First-principles data

Formula; Symmetry; System; Functional; Remark; Result
La2Zr2O7; C2/m; interstitial H; DD-RSH-CAM; -; "(1-/1+) thermodynamic transition level above the valence band edge 5.26 eV; (1-/1+) thermodynamic transition level below the conduction band edge 1.94 eV"
luzonite-type InGa3P4; P-43m; Ga vacancy; r2SCAN with HSE06 band edges; further charges may be stable; "(1+/3+) thermodynamic transition level above the valence band edge 0.18 eV; (1+/3+) thermodynamic transition level below the conduction band edge 1.87 eV; (2-/1+) thermodynamic transition level above the valence band edge 1.00 eV; (2-/1+) thermodynamic transition level below the conduction band edge 1.04 eV; (3-/2-) thermodynamic transition level above the valence band edge 1.15 eV; (3-/2-) thermodynamic transition level below the conduction band edge 0.89 eV"
ordered Hf0.75Zr0.25S2; R-3m; Zr vacancy; r2SCAN+rVV10 with HSE06 band edges; -; "(0/2+) thermodynamic transition level above the valence band edge 0.51 eV; (0/2+) thermodynamic transition level below the conduction band edge 1.20 eV; (2-/0) thermodynamic transition level above the valence band edge 1.06 eV; (2-/0) thermodynamic transition level below the conduction band edge 0.64 eV; (4-/2-) thermodynamic transition level above the valence band edge 1.36 eV; (4-/2-) thermodynamic transition level below the conduction band edge 0.34 eV"
InSc3S6; R3; In-on-S antisite, Wyckoff site 9b, x = 0.01, y = 0.31, z = 0.1; DD-RSH-CAM; further charges may be stable; "(2+/3+) thermodynamic transition level above the valence band edge 1.78 eV; (2+/3+) thermodynamic transition level below the conduction band edge 0.95 eV; (1+/2+) thermodynamic transition level above the valence band edge 1.84 eV; (1+/2+) thermodynamic transition level below the conduction band edge 0.89 eV; (0/1+) thermodynamic transition level above the valence band edge 2.71 eV; (0/1+) thermodynamic transition level below the conduction band edge 0.03 eV"